Computed values

ordered Ti₂In₀.₅Al₀.₅C (P6̄m2) was studied in AM05, where its calculated energy gap equals 0.00 eV. Within HSE06 hybrid DFT, Cs₂Au₂ZrS₃Se (P1) is found to have a calculated energy gap of 2.25 eV. cesium silver gold chloride (Cs₃Ag₂AuCl₆) (C2/m) was studied in HSE06 hybrid DFT, where its formation energy from the elements equals -1.32 eV/atom. Ge5Se4Te (I4/mmm) was studied in DFT (PBEsol) (remark: without LO-TO splitting), where its ω_max(Γ) equals 169 cm^-1. ordered Zn₀.₇₅Cd₀.₂₅S₀.₂₅Se₀.₅Te₀.₂₅ (P1) was studied in r2SCAN meta-GGA, where its static dielectric constant ε_0 equals 10.0. indium gallium aluminum nitride (InGa₄AlN₆) (P3m1) was studied in DFT (PBEsol), where its lowest optical-branch frequency at the BZ center (negative for an imaginary mode) equals 62.38 cm^-1. Within HSE06 hybrid DFT, Ge2Sn5Si (Cmm2) (+3% biaxial strain in the (001) plane, other dimensions held) is found to have a DOS within ~0.2 eV of E_F of 0.050 states/eV per atom, an E_strained − E_unstrained of 19.41 meV/atom and a half-trace of the in-plane stress tensor (compression negative) of 3.058 GPa. Within DFT (PBEsol), LiTiNO (Pmmn) (remark: without LO-TO splitting) is found to have an ω_max(Γ) of 638 cm^-1. Within r2SCAN meta-GGA, indium gallium aluminum antimonide (InGa₂Al₃Sb₆) (P3m1) ((112̄0) biaxial strain, ε = +2%) is found to have an E_strained − E_unstrained of 8.262 meV/atom and a half-trace of the in-plane stress tensor (compression negative) of 2.142 GPa. VSiC₂ (Pmn2₁) was studied in DFT (PBEsol) (remark: without LO-TO splitting), where its ω_max(Γ) equals 760 cm^-1. ordered Ga₀.₂₅Al₀.₇₅P₀.₂₅As₀.₇₅ (Cm) was studied in PET-OMat-S (machine-learned potential), where its formation energy from the elements equals -0.47 eV/atom. Within r²SCAN+SOC, intermetallic Ag₃Al₅ (Amm2) is found to have a DOS within ~0.2 eV of E_F of 0.306 states/eV per atom. Within HSE06 hybrid DFT, MoVAl6 (P4/mmm) is found to have a DOS within ~0.2 eV of E_F of 0.320 states/eV per atom, a G_H of 92.26 GPa, a Young's modulus (Voigt–Reuss–Hill average) of 227.7 GPa, a C11 of 217.4 GPa, a C12 of 137.4 GPa and a C13 of 74.48 GPa. IrNi (Pm-3m) was studied in HSE12 (remark: doubtful: a missing or small moment may come from starting with too little spin, or none), where its DOS within ~0.2 eV of E_F equals 0.664 states/eV per atom, its average v_F equals 6.419 10⁵ m/s, its G_H equals 91.78 GPa, its Young's modulus (Voigt–Reuss–Hill average) equals 251.5 GPa, its C11 equals 340.6 GPa and its C12 equals 313.9 GPa. Within r2SCAN meta-GGA, intermetallic PdIn (Pm3̄m) is found to have a Voigt-Reuss-Hill Poisson ratio ν_VRH of 0.383, a polycrystalline longitudinal sound velocity of 4.118 km/s, an aggregate shear-wave velocity V_S of 1.792 km/s and a θ_D from elastic constants of 232.1 K. intermetallic CaMgZn₂Al₂ (P3̄m1) was studied in GAM (remark: doubtful: it relaxed to a cell whose proportions differ from the given one's by over 8%), where its volume per atom equals 18.7 Å3/atom. platinum rhodium boride (PtRhB₂) (I4̄m2) (under an applied pressure of 4.5 GPa) was studied in HSE06 hybrid DFT, where its calculated energy gap equals 0.00 eV. cesium sodium zinc fluoride (Cs₂NaZnF₆) (Fm3̄m) was studied in vdW-DF-C09, where its volume per atom equals 16.3 Å3/atom. Within HSE06 hybrid DFT, intermetallic Ti₂CuAg₃ (P6̄m2) ((112̄0) biaxial strain, ε = -0.75%) is found to have a calculated energy gap of 0.00 eV. potassium titanium niobium oxide (K₂TiNbO₆) (Fm3̄m) was studied in DFT (PBEsol), where its formation energy from the elements equals -2.50 eV/atom. CaClI (C2/m) (uniaxial strain ∥ [001]: +1.5%) was studied in evGW0@r²SCAN (remark: doubtful: the step to a band edge, which was taken from another method's bands, may not hold here), where its calculated energy gap equals 6.77 eV. intermetallic Y₃Ru₂Cd (P4/mmm) was studied in PET-OMat-S (machine-learned potential), where its formation energy from the elements equals -0.37 eV/atom. intermetallic La₂IrRh (Fm3̄m) was studied in rMS-RPBEl, where its formation energy from the elements equals -0.54 eV/atom. Within DFT (PBEsol), intermetallic CuAl₂ (Cmmm) is found to have a DOS within ~0.2 eV of E_F of 0.354 states/eV per atom, a directionally averaged bare plasma frequency of 9.795 eV and a product of resistivity and electron mean free path, averaged over directions of 6.410 10⁻¹⁶ Ω m².